DFT results

a-InZnO (In:Zn = 1:1), O atom (bonded to 3 In and 1 Zn; 3.54 Å from the defect) at interstitial H (charge +1; as a hydroxyl; nearest metals In at 2.5 Å, In at 2.6 Å, In at 2.9 Å, In at 3.2 Å and Zn at 3.2 Å)
functional: HSE06 on r2SCAN geometries
remark: such values missed their lab check; a learned potential made the glass; includes a lasting rearrangement of the glass; the sign means little, as η is near 1
electric quadrupole coupling constant C_Q of the O-17 nucleus: -2.00 MHz

amorphous In-Ga-Zn-O (In:Ga:Zn = 4:2:3), O atom (bonded to 2 In, 1 Ga and 1 Zn; to 2 In and 1 Ga without the defect; 3.61 Å from the defect) at interstitial H (charge -1; as a hydroxyl; nearest metals In at 2.3 Å, In at 2.5 Å, Zn at 2.5 Å, In at 2.6 Å and In at 2.8 Å)
functional: HSE06 on r2SCAN geometries
remark: such values missed their lab check; a learned potential made the glass; metals trap two of the electrons, and in HSE06 such forms are almost never as stable as charge +1
electric quadrupole coupling constant C_Q of the O-17 nucleus: 2.66 MHz

a-InGaZnO₄ (low density, 4.75 g/cc), O atom (bonded to 2 In and 1 Ga; to 1 In, 1 Ga and 1 Zn without the defect; 3.63 Å from the defect) at an O vacancy (charge +2; the missing O was bonded to 2 In and 1 Ga; nearest metals Ga at 2.0 Å, In at 2.4 Å, Zn at 2.8 Å, Ga at 2.8 Å and In at 2.8 Å)
functional: LAK on r2SCAN geometries
remark: such values missed their lab check; a learned potential made the glass; includes a lasting rearrangement of the glass
electric quadrupole coupling constant C_Q of the O-17 nucleus: 4.44 MHz

amorphous In-Ga-Zn oxide (In:Ga:Zn = 2:1:1), O atom (bonded to 3 In and 1 Ga at 1.93 to 2.44 Å), defect-free, quenched sample 4
functional: r2SCAN
remark: such values missed their lab check; a learned potential made the glass
electric quadrupole coupling constant C_Q of the O-17 nucleus: -1.79 MHz
EFG tensor asymmetry: 0.73

amorphous In-Ga-Zn oxide (In:Ga:Zn = 2:1:3), O atom (bonded to 1 In and 3 Zn; 3.25 Å from the defect) at an O vacancy holding two H (charge +2; as one H on metal and a hydroxyl; the missing O was bonded to 1 In and 2 Zn; nearest metals Zn at 1.9 Å, In at 2.2 Å, Zn at 2.4 Å, In at 3.1 Å and Zn at 3.6 Å)
functional: LAK on r2SCAN geometries
remark: such values missed their lab check; a learned potential made the glass
electric quadrupole coupling constant C_Q of the O-17 nucleus: 3.30 MHz

amorphous Ga₂O₃, O atom (bonded to 3 Ga; 3.29 Å from the defect) at an O vacancy holding one H (charge +1; as H on metal; the missing O was bonded to 3 Ga; nearest metals Ga at 1.8 Å, Ga at 1.9 Å, Ga at 2.4 Å, Ga at 3.3 Å and Ga at 3.6 Å)
functional: HSE06 on r2SCAN geometries
remark: such values missed their lab check; a learned potential made the glass
electric quadrupole coupling constant C_Q of the O-17 nucleus: 5.73 MHz

amorphous In-Ga-Zn-O (In:Ga:Zn = 1:1:2), O atom (bonded to 2 In and 1 Ga; 3.40 Å from the defect) at an O vacancy holding two H (charge +2; as one H on metal and a hydroxyl; the missing O was bonded to 2 In and 2 Zn; nearest metals Zn at 1.8 Å, In at 2.1 Å, In at 2.4 Å, Zn at 3.0 Å and Ga at 3.4 Å)
functional: LAK on r2SCAN geometries
remark: such values missed their lab check; a learned potential made the glass; the sign means little, as η is near 1
electric quadrupole coupling constant C_Q of the O-17 nucleus: -3.23 MHz

amorphous In-Ga-Zn oxide (In:Ga:Zn = 4:1:1), O atom (bonded to 2 In and 1 Ga at 1.79 to 2.10 Å), defect-free, quenched sample 2
functional: HSE06 on r2SCAN geometries
remark: such values missed their lab check; a learned potential made the glass
electric quadrupole coupling constant C_Q of the O-17 nucleus: 5.63 MHz